First-principles data

According to HSE06 on r²SCAN geometries, a Ga atom (bonded to 5 O at 1.86 to 1.97 Å) in non-crystalline Ga-Zn oxide of metal composition Ga:Zn = 2:1 (defect-free quenched configuration #2) (remark: such values missed their lab check; a learned potential made the glass) has a quadrupole interaction constant C_Q of the ⁷¹Ga nucleus of 15.4 MHz.
According to transition-state theory on r²SCAN+rVV10 (no better than guessing on published processes), the initial uptake of bis(ethylbenzene)molybdenum after the inhibitor bis(dimethylamino)dimethylsilane (100 Pa; a layer with a one-molecule gap in each cell wherever it stays) on bare W(110) versus amorphous Si3N4 with 4.3 NH2 and 4.3 NH per nm² (precursor at 10 Pa) (remark: this method missed its lab check on sticking probabilities; first steps on ideal surfaces, not a film's selectivity; one patch of a glass that a learned potential made; the slab has a lower form; this approach missed its lab check on selectivity; uptake on Si3N4 is rough; uptake on W(110) may be too high) has a log10[uptake rate on W(110) / uptake rate on Si$_3$N$_4$] at 150 °C of 18.2, a log10[uptake rate on W(110) / uptake rate on Si$_3$N$_4$] at 250 °C of 16.1 and a log10[uptake rate on W(110) / uptake rate on Si$_3$N$_4$] at 350 °C of 14.6.
According to r²SCAN, a substitutional B atom in cubic C (space group #227) (in the q = -1 charge state) (remark: such values missed their lab check) has an initial-state E$_B$(defective) − E$_B$(pristine) for C 1s, averaged over 4 atoms 1.6 Å from the defect center of -2.29 eV and an initial-state E$_B$(defective) − E$_B$(pristine) for C 1s, averaged over 11 atoms 2.5 Å from the defect center of -0.96 eV.
According to RPBE//rev-vdW-DF2, the reaction of adsorbed MoO(NH)Cl$_4$ with adsorbed H to produce adsorbed MoO(NH)Cl$_3$ and HCl on the Mo/N-terminated (001) surface of β-Mo$_2$N (remark: this method puts whole depositions too far uphill) has a reaction energy for separately adsorbed reactants and products of -1.15 eV.
At the LC-ωPBE-D3(BJ)/SMD//B3LYP-D4 with no outer waters level, the displacement of H$_2$O from [PdCl$_3$(H$_2$O)]⁻ by Cl⁻ to form [PdCl$_4$]²⁻ in water (remark: the same calculation in ωB97M-V/SMD missed its lab check; the method's mean absolute error on like measurements is 8.8 log units) shows a base-10 logarithm of the binding constant K at 25 °C of 4.9.
According to LAK on r²SCAN geometries, an O atom (bonded to 2 Ga and 1 Zn; 3.83 Å from the defect) at interstitial H (charge +1; as a hydroxyl; nearest metals Ga at 2.3 Å, Zn at 2.3 Å, Ga at 2.4 Å, Ga at 2.6 Å and Zn at 2.8 Å) in non-crystalline Ga-Zn oxide of metal composition Ga:Zn = 1:1 (remark: such values missed their lab check; a learned potential made the glass) has a ¹⁷O quadrupolar coupling constant C_Q of 4.19 MHz.
According to rev-vdW-DF2, Ru(EtCp) adsorbed on Ru(0001) has a total net Bader charge summed over the adsorbate atoms of 0.11 e, a work function change upon adsorption at one adsorbate per 1.02 nm² of -0.99 eV and a wavenumber of the stiffest harmonic adsorbate mode of 3157 cm^-1.
According to HSE06+D3(BJ)//r²SCAN+rVV10, a 2-atom Cu cluster on chlorinated monoclinic HfO2(-111), with 2.3 terminal Cl and 6.9 bridging Cl per nm² (lowest form found, including any reaction with the surface) (remark: the same calculation in r2SCAN+rVV10 missed its lab check; it reacts with the surface, and a lower structure may well be missing) has an E$_b$/n relative to isolated adatoms (positive = attractive) of 0.01 eV and a cohesive energy per atom of the adsorbed cluster, including its bonding to the surface, vs. free atoms (positive = bound) of 1.78 eV.